Q: What does HSE06 give for N on O's site with added F near the interface of amorphous SiO2 on amorphous InGaZnO4 (1.3 Å into the amorphous InGaZnO4 from interface 1) (remark: one site in one model; a metastable level; the glass itself may hold the carrier; its depth differs with its charge; this method missed its lab check)?
A: The (-1/-2) charge transition level above the a-InGaZnO4 VBM is 2.46 eV.

Q: What does HSE06 give for nitrogen on the oxygen site with added fluorine near the interface of a-Al2O3 on a-InGaZnO4 (distance from interface 1 into the amorphous InGaZnO4: 2.5 Å) (remark: one site in one model; a metastable level; includes a wider rearrangement of the stack; this method missed its lab check)?
A: The (+2/+1) charge transition level above the a-InGaZnO4 VBM is 1.49 eV.